When (111) cleavage with Pd replacing Co atoms at the fracture plane in cubic cobalt disilicide in Fm-3m, No. 225 (fluorite prototype, 2.05 Pd/nm² or 1 per 4 primitive cells in the plane, uncharged cell, cleavage between planes with d = 1.53 Å, Si outermost on both fracture surfaces) is calculated with PBEsol on rescaled r2SCAN geometries (remark: not checked against measurements), the change in relaxed work of separation per Pd atom (bulk-to-surface segregation energy, negative if embrittling) is -0.62 eV, the relative change in relaxed work of separation with respect to the pure crystal is -5.9 % and the relaxed cleavage energy (sum over both faces) is 3.22 J m-2.

We ran RPBE on rescaled r2SCAN geometries on (0001) cleavage with Pd replacing Ru atoms at the fracture plane in hexagonal ruthenium metal in P63/mmc, No. 194 (3.95 Pd atoms/nm² (1 per 4 primitive surface cells), charge-neutral supercell, cleaved between atomic layers 2.13 Å apart) (remark: the same calculation in r2SCAN missed its lab check) and found that its change in relaxed work of separation per Pd atom (bulk-to-surface segregation energy, negative if embrittling) is -0.93 eV and its relative change in relaxed work of separation with respect to the pure crystal is -11.8 %.